DFT results

1. Au2Cu in I4/mmm, (001) surface, 5.5 Å film: HSE06 calculated band gap Eg 0.00 eV
2. YAlSi in I41md, (110) surface, 5.7 Å film: PBEsol work function 3.92 eV
3. Ba2HfSe4 in P21/m: r²SCAN+rVV10 heat of formation -2.00 eV per atom
4. MgMn2Rh3 in P4/mmm, Cd substitutional on Mg (Cd_Mg), 1 in 4: MACE-MPA-0 (machine-learned potential) substitutional energy 0.86 eV
5. Hf4CuSi in P4/mcc, neutral O interstitial (O_i), 24-atom cell, from the pure elements: MACE-MPA-0 (machine-learned potential) energy of formation -4.79 eV
6. Cd8S6TeSe in Pm: Stillinger-Weber (force field) isotropic shear modulus μ (Hill approximation) 35.94 GPa, polycrystalline Young's modulus (Hill) 89.31 GPa, frequency of the highest optical mode at Γ in the computed cell 371.6 cm^-1, mixing enthalpy with respect to R3m Cd4S3Te and R3m Cd4S3Se 1.427 meV/atom, Voigt-Reuss-Hill Poisson ratio ν_VRH 0.242, longitudinal sound speed in the polycrystalline material 4.535 km s⁻¹
7. Si4Ge3Sn in C2, Pb substituting for Sn, 1 in 6: PBEsol substitutional energy 0.80 eV
8. NbAu2 in P6/mmm, W substitutional on Nb (W_Nb), 1 in 9: HSE12s DOS within ~0.4 eV of EF 0.293 states/eV per atom
9. In5GaP2As4 in P3m1, Si substituting for Ga, 1 in 4: vdW-DF2 (remark: doubtful: the moment doesn't fit the electron count, so bands are partly filled on this k-mesh) calculated E_LUMO − E_HOMO 0.000 eV
10. NbIr, slab cut parallel to the (101) plane, about 9 Å thick, with Mn for the outermost Nb: r2SCAN magnetic moment per atom 0.86 μB per atom
11. Al4Ti3C6 in R-3m, Zr substitutional on Ti (Zr_Ti) (site 2 of 2), 1 in 12: PBEsol substitutional energy -0.13 eV
12. Ti3SnC in Pm-3m: r²SCAN-L DOS within ~0.4 eV of EF 1.180 states/eV per atom
13. SrYAgSe3 in P21/m, (100) surface, 8.0 Å film: r2SCAN EA 4.08 eV
14. WMoS2Te2 in P2/m, sheet, 1 layer: PET-OMAD-S+D3(BJ) (machine-learned potential) heat of formation -0.35 eV per atom
15. Hf2Se3Te in Cm, neutral Se vacancy (V_Se) (site 2 of 6), 36-atom cell, from the pure elements: PET-OMAD-S+D3(BJ) (machine-learned potential) energy of formation 3.44 eV
16. marcasite-type ruthenium dinitride, W substitutional on Ru (W_Ru), 1 in 8: optB86b-vdW DOS within ~0.4 eV of EF 0.407 states/eV per atom
17. HfTiSi2O8 in Immm, (001) surface, 9.6 Å film: r2SCAN surface formation energy 1.44 J/m²
18. Cs2As2P in Fmmm: PBEsol (remark: doubtful: the cell and its end members may not have kept one structure) mixing enthalpy with respect to Fmmm Cs2As3 and Fmmm Cs2P3 18.93 meV/atom
19. Sr3ScIn12 in P4/mmm, Cd substitutional on In (Cd_In) (site 3 of 5), 1 in 24: PBEsol substitutional energy 0.16 eV
20. YPtAu2 in I-4m2, neutral antisite Y on the Au sublattice (Y_Au) (site 2 of 2), 36-atom cell, from the pure elements: r²SCAN+SOC (remark: doubtful: it includes the strain energy of another functional's geometry) energy of formation -0.24 eV
21. Nb3Pd2Al3 in P-62m: r2SCAN volume 16.9 Å³/atom
22. WTi2O6 in P-31m, (10-10) surface, 8.6 Å film: PBEsol magnetic moment per atom 0.18 μB per atom
23. Pu2Pt in Pnma, (010) surface, 8.2 Å film: PBEsol mean nearest-neighbour (NN) spacing 2.824 angstrom, film thickness measured between the outermost atomic centers 6.756 angstrom, minimum distance between any two atoms 2.816 angstrom
24. manganese(II) selenide in I-4m2, Fe substitutional on Mn (Fe_Mn), 1 in 16: r2SCAN substitutional energy 1.41 eV
25. SrCa3Zn8 in P3m1, neutral Zn vacancy (V_Zn) (site 2 of 4), 36-atom cell, from the pure elements: r²SCAN+SOC (remark: doubtful: it includes the strain energy of another functional's geometry) energy of formation 1.50 eV
26. HfSn2Pt2S10 in P3m1, Sb substitutional on Sn (Sb_Sn) (site 1 of 2), 1 in 6: rVV10 substitutional energy 0.96 eV
27. Sn2TiO4 in P42/mbc, Na substitutional on Sn (Na_Sn), 1 in 8: PBEsol substitutional energy -0.33 eV
28. AuCu5 in Cmmm: LDA (remark: doubtful: it includes the strain energy of another functional's geometry) heat of formation 0.01 eV per atom
29. calcium hexafluorotitanate in C2/m, (100) surface, 8.2 Å film: HSE06 calculated Eg (direct) 7.116 eV
30. Pb6S5Se in P-3m1, neutral S vacancy (V_S) (site 1 of 3), 36-atom cell: r2SCAN average outward displacement of the defect's nearest neighbors -0.071 angstrom, largest displacement magnitude among host-lattice atoms 0.080 angstrom
31. BaCa2Br6 in P-31m: PBEsol elastic modulus C33 22.84 GPa, elastic modulus C44 10.58 GPa, Voigt-Reuss-Hill Poisson ratio ν_VRH 0.350, longitudinal sound speed in the polycrystalline material 2.919 km s⁻¹, vt (polycrystal) 1.401 km s⁻¹, elastic Debye temperature θD 142.6 K
32. RhPt4Al5 in P4/m, (101) surface, 8.5 Å film: LDA DOS within ~0.2 eV of EF 0.376 states/eV per atom